Calculations on Na4SnSe4 in P-421c with r²SCAN+rVV10 yield a calculated density of 3.68 g/cm³, a decomposition energy ΔE_d (compound minus competing phases) of -32 meV atom⁻¹ and a cohesive energy (E_coh) of 3.17 eV/atom. When Na4SnSe4 (tetragonal) is measured, the density is 3.61 g/cm³ (single crystal, calculated from X-ray cell).
With derived from perturbation theory for the dielectric response (r²SCAN), we obtain for AsPS3 in P1 a Δn (in-plane) of 0.296.
With r2SCAN, we obtain for Li3LaSbP in P2/m an enthalpy of formation of -1.06 eV/atom.
Calculations on Y3C2 in P-3m1 with r²SCAN+rVV10 yield a ⟨σ_abs⟩/V over the 700–1350 nm band for a small sphere in H₂O of 5.5 μm² per μm³ and a ⟨σ_abs⟩/V over the 400–700 nm band for a small sphere in H₂O of 16.6 μm² per μm³.
With r2SCAN, we obtain for CuZn3RhO5 in P3m1 (temperature: 300) a maximum directional lattice thermal conductivity at 300 K from the Boltzmann transport equation with r2SCAN of 30.73 W m-1 K-1, a κ_L (avg., isotopically pure, 300 K, r2SCAN-BTE) of 25.16 W m-1 K-1, a proportion of heat-carrying phonon scattering due to four-phonon interactions in an r2SCAN BTE calculation at 300 K of 11 %, a phonon MFP at 50% of cumulative κ_L at 300 K from the Boltzmann transport equation with r2SCAN of 63.2 nm and a r2SCAN gain in phonon thermal conductivity at 300 K with all elements monoisotopic of 5.2 %.
Calculations on LiAlCl4 in I-4 (gap: HSE06, wavelength: 589, thickness: 500) with r²SCAN+rVV10 with independent particles and HSE06's gap, at long wavelengths yield an index of refraction n(λ → ∞) at the independent-particle level of 1.62 and a Δn(ω→0) in the IPA of 0.001.
With r2SCAN, we obtain for AlWSbO6 in P3 a net magnetization of 0.00 μB per atom.
Calculations on NbO2I in Pnma with r²SCAN+rVV10 yield a calculated density of 5.42 g/cm³, a decomposition energy ΔE_d (compound minus competing phases) of -20 meV atom⁻¹ and a cohesive energy (E_coh) of 5.71 eV/atom.